DFT results

Compound  Space group  System  Functional  Remark  Result
orthorhombic FeCo₂Al₈  Immm, No. 71  (001) facet, thickness t = 10.6 Å  PBEsol+DMFT  not the ground state  maximum dynamically screened moment of a d shell in the paramagnetic state 0.392 Bohr magnetons; largest instantaneous d-shell magnetic moment 1.748 Bohr magnetons; effective mass enhancement 1.347
monoclinic LiScI₄  C2/m, No. 12  atomically thin sheet, 4-layer slab  MS2  doubtful  conduction-band effective mass 0.82 m₀
tetragonal Sc₃BiTe₂  I4/mmm, No. 139  (100) facet, thickness t = 8.3 Å  DFT-HSE06  -  DOS near EF (about ±0.2 eV) 0.584 states/eV per atom
MgZrCo  Cmcm  (001) surface, 11.9 Å film  DFT-r2SCAN  -  DOS near EF (about ±0.2 eV) 0.826 states/eV per atom
orthorhombic Ta₄Ga₂N  Pbam, No. 55  -  DFT-r2SCAN  -  E_form -0.54 eV atom⁻¹
BaLaFeNbO6  I-4  N substituting for O (6-fold site), 1 in 24  DFT-PBEsol  -  substitutional energy 3.00 eV
orthorhombic Si₅C₇  Pmm2, No. 25  -  r2SCAN-L  -  DOS near EF (about ±0.4 eV) 0.113 states/eV per atom
MnAu4Ag  P4/mmm  (101) surface, 9.4 Å film  r2SCAN+rVV10  not the ground state  work function Φ 4.77 eV